Simulation summary

ωB97M-V/SMD//B3LYP-D4 with no outer waters gives [CrO$_{3}$(C$_{2}$H$_{5}$NO$_{2}$)] (solvent: water) (tetrahedral, singlet, ligand bound by 1 carboxyl O, protonated at amine N; ligand, in any protonation state: glycinate) a Cr-O(carboxyl) bond order (Wiberg) of 0.50, a lowest chromium–oxido Wiberg bond order of 1.55 and a maximum Cr–O(oxo) Wiberg bond index (WBI) of 1.63.